Calculated properties

At the r2SCAN meta-GGA level, ZnGa2SiO6 (Cmcm, No. 63) shows an energy of formation of -2.27 eV/atom.
At the r²SCAN+rVV10 level, In2SnO5 (P63/mmc, No. 194) shows a theoretical least direct gap of 1.52 eV.
According to r2SCAN meta-GGA, TiMo4Ga2 (Pmmm) has a density of 8.93 g/cm³, an energy above competing phases of 19 meV/atom, a cohesive energy of 4.96 eV/atom and a states at Fermi level of 0.43 per eV per atom.
At the r2SCAN meta-GGA level, Ca3Ge3V2O12 (Ia-3d) shows an energy of formation of -2.61 eV/atom.
At the r2SCAN meta-GGA level, K3Mg4Ga4(NO)F24·H2O (P1, No. 1) shows a theoretical band gap of 1.73 eV.
According to r2SCAN meta-GGA, SrPtS3 (Pnma) has a theoretical band gap of 0.89 eV.
At the r²SCAN+rVV10 level, silicon nitride (I-42m, No. 121) shows a net moment of 0.00 μB/atom.
At the r²SCAN+U+rVV10 level, Co2Sb2O5 (P21/c, No. 14) shows a volume of 14.7 Å³/atom.
According to r²SCAN+rVV10, PtSnF7 (C2, No. 5) has a volume of 13.5 Å³/atom.
According to r²SCAN+rVV10, MgZnNiPtS4 (Pm, No. 6) has a density of 5.52 g/cm³, an energy above competing phases of 65 meV/atom, a cohesive energy of 4.21 eV/atom and a states at Fermi level of 0.24 per eV per atom.
At the DD-r²SCANH with spin-orbit coupling level, silver selenide (I4/m, No. 87) shows a theoretical band gap of 2.63 eV. Experimentally, Ag2Se (P212121) has a band gap of 0.08 eV (293 K).
According to r²SCAN+rVV10, BiSbF (C2/m, No. 12) has a density of 7.81 g/cm³, an energy above competing phases of 41 meV/atom, a cohesive energy of 3.23 eV/atom and a states at Fermi level of 0.09 per eV per atom.
According to PBEsol+DMFT at 600 K, Nb12VO12 (Im-3m, No. 229) (double counting: following, bands: pbesol, kelvin: 600) has a magnetic ions' share of the states at the poorer edge of the gap by DMFT, taken as 0 if there is no gap or a wide band sets it of 0.00 %.
At the r2SCAN meta-GGA level, GeSi3 (C2221, No. 20) shows a volume of 20.8 Å³/atom.
According to G₀W₀@HSE06 with spin-orbit coupling, NaSrCd2GeBi (P21/m, No. 11) (start: HSE06) has a margin of the class by G0W0 of 0.58 eV, an inversion energy by G0W0 (negative if inverted) of -0.58 eV and a lasting inversion energy by G0W0 of -0.58 eV.
At the r2SCAN meta-GGA level, Fe5BeB2 (I4/mcm, No. 140) shows a bulk modulus of 203 GPa.